formula	symmetry	functional	net magnetic moment μ [μ_B/atom]
CuAl	P-6m2	DFT (r2SCAN)	0.00